With SevenNet-l3i5 (machine-learned potential), we obtain for RuZr6Si2 (P-62m) an elastic constant C44 of 48.03 GPa, a Poisson's ratio (Hill average) of 0.348, a longitudinal speed of sound in a polycrystal of 5.156 km/s, a transverse speed of sound in a polycrystal of 2.487 km/s and an elastic Debye temperature of 306.4 K.
Calculations on Al2CS (R-3m) with PET-MAD-S 1.6 (machine-learned potential) yield an elastic constant C44 of 81.17 GPa, a Poisson's ratio (Hill average) of 0.175, a longitudinal speed of sound in a polycrystal of 9.353 km/s, a transverse speed of sound in a polycrystal of 5.872 km/s and an elastic Debye temperature of 842.3 K.
Calculations on BiSrCs (P4/nmm) (pressure: 3 GPa) with SevenNet-l3i5 (machine-learned potential) yield an elastic constant C44 of 2.15 GPa and a Poisson's ratio (Hill average) of 0.405.
Calculations on Ni3MoSi5 (P3m1) with PET-OMat-S (machine-learned potential) yield an elastic constant C44 of 53.51 GPa, a Poisson's ratio (Hill average) of 0.358, a longitudinal speed of sound in a polycrystal of 6.326 km/s, a transverse speed of sound in a polycrystal of 2.975 km/s and an elastic Debye temperature of 416.8 K.
Calculations on Al3InSbAs3 (P3m1) with PET-MAD-S 1.6 (machine-learned potential) yield an elastic constant C44 of 26.30 GPa, a Poisson's ratio (Hill average) of 0.275, a Vickers hardness (empirical estimate) of 4.840 GPa, a longitudinal speed of sound in a polycrystal of 4.872 km/s, a transverse speed of sound in a polycrystal of 2.712 km/s and an elastic Debye temperature of 304.2 K.
With PET-OMAD-S+D3(BJ) (machine-learned potential), we obtain for Cd2HgS2Se (R3m) an elastic constant C44 of 12.44 GPa, a Poisson's ratio (Hill average) of 0.393, a longitudinal speed of sound in a polycrystal of 3.608 km/s, a transverse speed of sound in a polycrystal of 1.514 km/s and an elastic Debye temperature of 173.8 K.
With PET-OMat-S (machine-learned potential), we obtain for Fe5BGe2 (I4/mcm) (on the lattice of Fe5BSi2) an elastic constant C44 of 61.63 GPa, a Poisson's ratio (Hill average) of 0.326, a longitudinal speed of sound in a polycrystal of 6.402 km/s, a transverse speed of sound in a polycrystal of 3.252 km/s and an elastic Debye temperature of 498.4 K.
Calculations on Ag2Pt5Zr (I4/mmm) (in the ZrPt5Cu2 lattice) with SevenNet-l3i5 (machine-learned potential) yield an elastic constant C44 of 125.2 GPa, a Poisson's ratio (Hill average) of 0.366, a longitudinal speed of sound in a polycrystal of 4.787 km/s, a transverse speed of sound in a polycrystal of 2.202 km/s and an elastic Debye temperature of 298.7 K.
With PBEsol, we obtain for Ni3FeV2 (P4/mmm) an elastic constant C44 of 146.6 GPa, a Poisson's ratio (Hill average) of 0.305, a longitudinal speed of sound in a polycrystal of 6.531 km/s, a transverse speed of sound in a polycrystal of 3.458 km/s and an elastic Debye temperature of 514.7 K.
Calculations on Sr2CdAl7 (P-4m2) with MACE-MPA-0 (machine-learned potential) yield an elastic constant C44 of 29.24 GPa, a Poisson's ratio (Hill average) of 0.266, a longitudinal speed of sound in a polycrystal of 5.077 km/s, a transverse speed of sound in a polycrystal of 2.868 km/s and an elastic Debye temperature of 335.9 K.
With PET-OMat-S (machine-learned potential), we obtain for Zn6BeS7 (R3m) an elastic constant C44 of 31.85 GPa, a Poisson's ratio (Hill average) of 0.287, a longitudinal speed of sound in a polycrystal of 5.566 km/s, a transverse speed of sound in a polycrystal of 3.042 km/s and an elastic Debye temperature of 376.0 K.
With MACE-MPA-0 (machine-learned potential), we obtain for KBiZr2O6 (R3) an elastic constant C44 of 48.92 GPa, a Poisson's ratio (Hill average) of 0.255, a longitudinal speed of sound in a polycrystal of 5.357 km/s, a transverse speed of sound in a polycrystal of 3.071 km/s and an elastic Debye temperature of 413.0 K.
Calculations on InHgAsS (R3m) with PET-MAD-S 1.6 (machine-learned potential) yield an elastic constant C44 of 17.97 GPa, a Poisson's ratio (Hill average) of 0.338, a longitudinal speed of sound in a polycrystal of 3.542 km/s, a transverse speed of sound in a polycrystal of 1.754 km/s and an elastic Debye temperature of 194.4 K.
With r2SCAN, we obtain for MnMoTa2 (Fm-3m) an elastic constant C44 of 80.85 GPa, a Poisson's ratio (Hill average) of 0.315, a longitudinal speed of sound in a polycrystal of 5.246 km/s, a transverse speed of sound in a polycrystal of 2.726 km/s and an elastic Debye temperature of 364.4 K.
Calculations on Ni2CoV2Si4 (P3m1) with PET-OMat-S (machine-learned potential) yield an elastic constant C44 of 72.07 GPa, a Poisson's ratio (Hill average) of 0.359, a longitudinal speed of sound in a polycrystal of 6.438 km/s, a transverse speed of sound in a polycrystal of 3.021 km/s and an elastic Debye temperature of 425.0 K.
With PET-OMat-S (machine-learned potential), we obtain for PtRu3Hf8 (P4/mmm) an elastic constant C44 of 61.31 GPa, a Poisson's ratio (Hill average) of 0.315, a longitudinal speed of sound in a polycrystal of 4.083 km/s, a transverse speed of sound in a polycrystal of 2.120 km/s and an elastic Debye temperature of 265.5 K.
With MACE-MPA-0 (machine-learned potential), we obtain for TiNb2VN4 (P3m1) an elastic constant C44 of 115.8 GPa, a Poisson's ratio (Hill average) of 0.304, a longitudinal speed of sound in a polycrystal of 8.729 km/s, a transverse speed of sound in a polycrystal of 4.630 km/s and an elastic Debye temperature of 712.5 K.
With PET-OMat-S (machine-learned potential), we obtain for YLa2O2 (I4/mmm) an elastic constant C44 of 16.23 GPa, a Poisson's ratio (Hill average) of 0.221, a longitudinal speed of sound in a polycrystal of 3.655 km/s, a transverse speed of sound in a polycrystal of 2.188 km/s and an elastic Debye temperature of 234.9 K.
With MACE-MPA-0 (machine-learned potential), we obtain for TaRu3 (I4/mmm) (on the lattice of TaAl3) an elastic constant C44 of 105.9 GPa, a Poisson's ratio (Hill average) of 0.341, a longitudinal speed of sound in a polycrystal of 4.920 km/s, a transverse speed of sound in a polycrystal of 2.416 km/s and an elastic Debye temperature of 325.4 K.
With PET-OMat-S (machine-learned potential), we obtain for Al2InVBa2S8 (P-42m) an elastic constant C44 of 13.38 GPa, a Poisson's ratio (Hill average) of 0.270, a longitudinal speed of sound in a polycrystal of 3.960 km/s, a transverse speed of sound in a polycrystal of 2.224 km/s and an elastic Debye temperature of 243.2 K.
With PET-OMat-S (machine-learned potential), we obtain for In3Ga2NiLu3 (P-62m) an elastic constant C44 of 67.07 GPa, a Poisson's ratio (Hill average) of 0.235, a longitudinal speed of sound in a polycrystal of 3.908 km/s, a transverse speed of sound in a polycrystal of 2.299 km/s and an elastic Debye temperature of 275.4 K.
Calculations on VPt3 (P63/mmc) with MACE-MPA-0 (machine-learned potential) yield an elastic constant C44 of 60.49 GPa, a Poisson's ratio (Hill average) of 0.334, a longitudinal speed of sound in a polycrystal of 4.481 km/s, a transverse speed of sound in a polycrystal of 2.237 km/s and an elastic Debye temperature of 303.6 K.
With PET-OMat-S (machine-learned potential), we obtain for In3PtRh2Y3 (P-62m) an elastic constant C44 of 42.87 GPa, a Poisson's ratio (Hill average) of 0.366, a longitudinal speed of sound in a polycrystal of 3.872 km/s, a transverse speed of sound in a polycrystal of 1.782 km/s and an elastic Debye temperature of 214.2 K.
With PET-OMat-S (machine-learned potential), we obtain for SnNi2La2SiAs2 (P4mm) an elastic constant C44 of 24.77 GPa, a Poisson's ratio (Hill average) of 0.293, a longitudinal speed of sound in a polycrystal of 4.254 km/s, a transverse speed of sound in a polycrystal of 2.301 km/s and an elastic Debye temperature of 274.6 K.